First-principles data

monoclinic O3S [P2_1/c], sheared by +4.5% between the [001] and [010] axes | HSE06+D3(BJ) | calculated band gap 7.50 eV